Computed values

formula & space group & method & remark & result \\
\hline
BaTe3 & Pmma & HSE06 & - & computed bandgap energy 0.00 eV \\
PuLaRbBr6 & P-31c & r²SCAN+U & - & computed minimum direct band gap 0.67 eV; computed E_g (with SOC) 0.38 eV \\
HgCsAsS3 & P2_1/c & r²SCAN+rVV10 & - & m_h* (2° from c) 1.4 m₀; hole effective mass along b 5.5 m₀; effective mass of holes at 2° to the bc-plane normal 8.6 m₀ \\
C11H12O5S & P-1 & r²SCAN + spin-orbit coupling & - & E_g (r2SCAN+SOC) 3.08 eV \\
PaRhTe2 & P2_1/m & r²SCAN+rVV10 & - & average volume per atom 29.0 A^3/atom \\
CuIr4Y2Si3 & P-4m2 & r2SCAN & - & main component V_zz of the EFG tensor at Y 3.08 ×10²¹ V/m²; η of the EFG at Y 0.21; main component V_zz of the EFG tensor at Cu -1.18 ×10²¹ V/m²; η of the EFG at Cu 0.00; magnitude of the Cu quadrupole coupling constant 6.26 MHz; highest-frequency Cu NQR line 3.13 MHz \\
Pa2PbO6 & P-3m1 & r²SCAN + spin-orbit coupling & - & spin splitting of the valence band 0.00 meV; valence-band spin-splitting coefficient α 0.00 eV Å; spin splitting of the conduction band 0.00 meV; linear spin-splitting coefficient of the conduction band 0.00 eV Å \\
ilmenite CdSnO3 & R-3 & r2SCAN & - & m_e* (∥ ab) 0.21 m₀; m_e* along c 0.22 m₀ \\
MnSiF6 & P2_1/c & r²SCAN+U & - & hole effective mass along b 6.9 m₀; hole mass along the a-axis 37 m₀ \\
ZnLaCsTe3 & Cmcm & r²SCAN+rVV10 & - & average electron effective mass 0.59 m₀ \\
HfKCl14 & P1 & r²SCAN+rVV10 shifted to the HSE06 gap & - & refractive index n at 60° from [100] (λ = 589 nm) 1.57; index of refraction at 34° to the b-axis for a wavelength of 589 nm 2.01; refractive index n for 589 nm light polarised at 5° to the c axis 2.13 \\
Ni2TbSb2 & P4/nmm & r2SCAN & - & unscreened Drude plasma energy 3.95 eV; lowest bare plasma energy over all polarisations 3.54 eV; lowest plasmon energy 15.77 eV; solar absorptance α_s (opaque) 44 %; light transmittance τ_v of a 10 nm layer 26 %; energy width ΔE of the hyperbolic window 0.00 eV \\
Nd2(C2O4)(HPO3)2·4H2O & P-1 & r2SCAN & 4f levels left out & computed bandgap energy 4.28 eV \\
NbV7Mo4 & P-1 & r2SCAN & - & plasma energy ħω_p 5.69 eV; square root of the mean-square Fermi velocity 3.90 ×10⁵ m/s; λ × ρ_0 6.72 ×10⁻¹⁶ Ω m²; lowest plasma frequency ω_p 4.70 eV; ω_p,max 6.64 eV; product of bulk resistivity and mean free path (ρ_0λ) along the optimal axis 4.98 ×10⁻¹⁶ Ω m² \\
GaAuCr4C2 & P-6m2 & r2SCAN & - & absorption cross section per particle volume (C_abs/V) for a small sphere immersed in water, 400 to 700 nm 16 μm²/μm³; absorption cross section per particle volume (C_abs/V) for a small sphere immersed in water, 700 to 1350 nm 3.9 μm²/μm³ \\
Au9Ag2Mg & P4/mmm & r2SCAN & - & absorption cross section per particle volume (C_abs/V) for a small sphere immersed in water, 400 to 700 nm 31 μm²/μm³; absorption cross section per particle volume (C_abs/V) for a small sphere immersed in water, 700 to 1350 nm 1.1 μm²/μm³ \\
Rh2ZrMg & Fm-3m & r2SCAN & - & stiffness coefficient c11 252 GPa; stiffness coefficient c12 119 GPa; stiffness coefficient c44 73.5 GPa \\
C24H46Cl2P2Pd & P-1 & r²SCAN+rVV10 & - & energy above the convex hull 54 meV/atom; cohesion energy 4.29 eV/atom; calculated density 1.53 g/cc \\
SnNi2LaAs & P4/nmm & r2SCAN & - & ΔE_f -0.72 eV/atom \\
Cr5AlS8 & F-43m & r²SCAN + spin-orbit coupling & - & spin magnetisation 0.78 T \\
Ga2Ru2BaC & P4/mmm & r2SCAN & - & real part of the dielectric function at 633 nm 1.3; ε_2 at 633 nm 17 \\
CuGe13Si17P & Pm & r2SCAN & - & plasma energy ħω_p 0.86 eV; square root of the mean-square Fermi velocity 2.83 ×10⁵ m/s; λ × ρ_0 210 ×10⁻¹⁶ Ω m²; lowest plasma frequency ω_p 0.41 eV; ω_p,max 1.06 eV; product of bulk resistivity and mean free path (ρ_0λ) along the optimal axis 157 ×10⁻¹⁶ Ω m² \\
GaAuCuMg3Y3 & P-6 & r2SCAN & - & ε_2 at 3 eV excluding the intraband (Drude) term 8.1; ε_2 at 5 eV excluding the intraband (Drude) term 6.3 \\
cubic InN & - & r2SCAN & - & stiffness coefficient c11 178 GPa; stiffness coefficient c12 120 GPa; stiffness coefficient c44 84.0 GPa \\